DFT results

At the LDA level, a neutral O vacancy in Sc3SnO (Pm-3m) (35-atom cell, from the pure elements) (remark: doubtful: it includes the strain energy of another functional's geometry) shows a formation enthalpy of 6.48 eV. At the BLYP level, a neutral Se-on-S antisite (site 5 of 6) in HgZn3S3Se (R3m) (48-atom cell, from the pure elements) (remark: doubtful: it includes the strain energy of another functional's geometry) shows a formation enthalpy of 0.56 eV. At the PET-OMat-S (machine-learned potential) level, V<sub>Nb</sub><sup>0</sup> (next to 10 Nb and 4 Ti) in TiNb<sub>2</sub>Mo<sub>3</sub> (Cmm2) (relative to the pure elements, supercell of 24 atoms) shows a formation enthalpy of 2.58 eV. At the BLYP level, Sb<sub>Sn</sub><sup>0</sup> in MnSn<sub>2</sub>SbO<sub>8</sub> (Cmmm) (relative to the pure elements, supercell of 24 atoms) (remark: doubtful: it includes the strain energy of another functional's geometry) shows a formation enthalpy of 1.85 eV. At the r2SCAN level, V<sub>Al</sub><sup>0</sup> in CaGa<sub>3</sub>Al (I4mm) (relative to the pure elements, supercell of 25 atoms) shows a formation enthalpy of 0.64 eV. At the r2SCAN level, a neutral Ag-on-Au antisite (8-fold site) in Sr3Au9Ag2 (C2/m) (28-atom cell, from the pure elements) shows a formation enthalpy of 0.30 eV. According to HSE06, V<sub>Zr</sub><sup>0</sup> (next to 5 N and 2 O) in Zr<sub>5</sub>N<sub>5</sub>O<sub>2</sub> (C2/m) (relative to the pure elements, supercell of 36 atoms) (remark: doubtful: it includes the strain energy of another functional's geometry) has a formation enthalpy of 7.44 eV. According to r2SCAN+D3(BJ), V<sub>W</sub><sup>0</sup> (next to 2 S and 4 Se) in TaW<sub>3</sub>SSe<sub>7</sub> (Cm) (relative to the pure elements, supercell of 24 atoms) has a formation enthalpy of 4.90 eV. At the r2SCAN+D3(BJ) level, a neutral Se vacancy (site 2 of 9) in Hf4TaSSe9 (P1) (30-atom cell, from the pure elements) shows a formation enthalpy of 3.65 eV. According to HSE06, Au<sub>Pt</sub><sup>0</sup> (site 3 of 3) in La<sub>4</sub>Pt<sub>3</sub>Au (Pmm2) (relative to the pure elements, supercell of 32 atoms) (remark: doubtful: it includes the strain energy of another functional's geometry) has a formation enthalpy of 0.81 eV. At the HSE06 level, In<sub>P</sub><sup>0</sup> in In<sub>3</sub>GaPAs<sub>3</sub> (P1) (relative to the pure elements, supercell of 32 atoms) (remark: doubtful: it includes the strain energy of another functional's geometry) shows a formation enthalpy of 2.84 eV. At the r2SCAN+SOC level, V<sub>Y</sub><sup>0</sup> (next to 4 Se and 2 Si) in Y<sub>2</sub>SiSe (P4/mmm) (relative to the pure elements, supercell of 32 atoms) shows a formation enthalpy of 4.18 eV.